First-principles data

According to rev-vdW-DF2, an ordered monolayer of the thiol C12H10S (R-SH → RS* + ½ H2, R = biphenyl-4-yl) on clean RuAl(110) (remark: not checked against measurements; r2SCAN+rVV10's magnetism here may be an artefact; a small difference, which magnifies errors; at one density or more, a ring has leant over, and binds through its carbons) has a reaction energy per added molecule (on going from 3.19 to 3.99 per nm², negative if favourable) of -2.2 eV.
According to BEEF-vdW on rev-vdW-DF2 geometries, an ordered monolayer of the carboxylic acid C12H24O2 (R-COOH → RCOO* + H*, R = undecyl, H* on a surface anion) on bare TiO2(110) in the rutile structure (remark: not checked against measurements; sensitive to the slab's thickness; a small difference, which magnifies errors; at one density or more, not every molecule is bonded to the surface; at one density or more, protons moved, so the layer isn't quite the equation's product) has a reaction energy per added molecule (on going from 3.49 to 5.23 per nm², negative if favourable) of -1.0 eV.
At the rev-vdW-DF2 level, an ordered monolayer of C6H6O (R-OH → RO* + ½ H2, R = phenyl) on clean Pt(111) (remark: not checked against measurements; a small difference, which magnifies errors) shows a reaction energy per added molecule (on going from 3.75 to 4.28 per nm², negative if favourable) of 1.5 eV and a reaction energy per added molecule (on going from 4.28 to 5.00 per nm², negative if favourable) of 0.4 eV.
According to r²SCAN+rVV10 on rev-vdW-DF2 geometries, an ordered monolayer of the thiol C7H8S (R-SH → RS* + ½ H2, R = benzyl) on bare Cu(100) (remark: not checked against measurements; without the metal adatoms that real thiolates bind; a small difference, which magnifies errors) has a reaction energy per added molecule (on going from 3.94 to 4.51 per nm², negative if favourable) of -1.6 eV and a reaction energy per added molecule (on going from 4.51 to 5.26 per nm², negative if favourable) of -1.1 eV.